Calculated properties

Crystal & Symmetry & System & Method & Remark & Calculated band gap [eV] \\
\hline
Ba2LaTaO6 & R-3 & -1.5% biaxial strain in the (11-20) plane & v2-sregTM & doubtful: the cells may differ in a second way, such as a distortion that only some of them made, so their differences needn't come from the stated change & 3.8 \\